{"compound": "gaseous Si(SiMe3)F3", "system": "name: trifluoro(trimethylsilyl)silane", "method": "B2GP-PLYP-D3(BJ)//ωB97X-D3(BJ)", "remark": "not checked against measurements; the ion is at best metastable", "E(neutral) − E(anion) at the anion's equilibrium geometry [eV]": 0.98}